LDA gives FeTaO2Se2 in Cmmm (remark: not the ground state) a largest atomic spin magnetic moment of 2.821 μ_B. PBEsol predicts that Pt3NiSi4 in P21/m has a minimum first-shell coordination distance d_min of Ni of 2.286 Å and a longest center-to-vertex distance in the Ni coordination polyhedron of 2.453 Å. PBEsol gives Cd6As3P in R-3m an E_f of 0.1 eV/atom. r2SCAN gives SrSnBi2 in I4/mmm a calculated energy band gap of 0.0 eV. GFN1-xTB (tight binding) gives Cu in Fm-3m a polycrystalline P-wave velocity of 3.565 km s⁻¹, a S-wave velocity of the polycrystalline material of 1.535 km s⁻¹ and a θD from the mean sound velocity of 214.4 K. Experimentally, it has a longitudinal speed of sound of 4.76 km/s (293 K, ultrasonic), a transverse speed of sound of 2.3 km/s (rolled) and a Debye temperature of 315 K (3-layer polytype, calorimetric, fitted where Cm = half of 3R). WC predicts that HfZr3Se8 in C2/m (remark: doubtful: it includes the strain energy of another functional's geometry) has an E_f of -1.3 eV/atom. CHGNet 0.3.0 (machine-learned potential) gives Fe7Co4Ni3 in P4/mmm (-0.75% strain applied along the [001] axis) a V/N of 11 Å³/atom. PET-OMAD-S (machine-learned potential) predicts that HfTiSi2O8 in Immm has a V/N of 10 Å³/atom. LDA predicts that PbCdSe2 in P3m1 has a CBM effective mass of 0.32 m₀. PBEsol gives Cu2O in Pn-3m (+3% uniaxial strain along [111], other dimensions held) a calculated energy band gap of 0.4 eV. Experimentally, unstrained Cu2O (cuprite, Pn-3m) has a band gap of 2.17 eV. PBE predicts that MnGe4Se2Te3 in I4mm (-1% strain applied along the [001] axis) has a largest atomic spin magnetic moment of 4.230 μ_B and a uniaxial stress (tension positive) of -0.793 GPa. HSE06 predicts that Sc2InGaAl2N6 in P1 has a calculated energy band gap of 3.3 eV.